Computed values

1. ReCoIn (space group I4mm): PBEsol+SOC total magnetic moment per atom 0.12 μB per atom